compound, symmetry, functional, result
Cu3Ag, P4/mmm, DFT-r2SCAN, "electrons per atom (filled shells, Cu 3d) 9.8; band centre from the Fermi level (filled shells, Cu 3d) -2.85 eV; electrons per atom (filled shells, Ag 4d) 9.8; band centre from the Fermi level (filled shells, Ag 4d) -5.21 eV"
YTi2Al20, Fd-3m, DFT-r2SCAN, calculated band gap 0.00 eV
BaBi(SeO3)2Cl, Cmc21, DFT-r2SCAN, distance to the next valence band 0.00 eV
Li3CeNp2Se6, C2/m, DFT-r2SCAN, magnetisation 0.35 T
Ag2 Bi1 Sc1 Se4, "P2/m, no. 10", r2SCAN shifted to the HSE06 gap, calculated onset above band gap 0.89 eV; onset of direct absorption at 10 per μm 2.13 eV; direct absorption at 589 nm 8.4 per μm; efficiency of an ideal solar cell 0.5 μm thick by direct absorption 11.6 %
Sc2ZnGa3, P3m1, DFT-r2SCAN, bulk modulus 91 GPa
Hf1 Mg1 Ni2, "P4/mmm, no. 123", DFT-r2SCAN, resistivity times mean free path along worst axis 9.18 ×10⁻¹⁶ Ω m²
Co4 Fe1 Ga1, "C2/m, no. 12", DFT-r2SCAN, plasma frequency 5.87 eV; rms Fermi velocity 4.67 ×10⁵ m/s; resistivity times mean free path 9.95 ×10⁻¹⁶ Ω m²; lowest plasma frequency 5.69 eV; highest plasma frequency 6.01 eV; resistivity times mean free path along best axis 8.45 ×10⁻¹⁶ Ω m²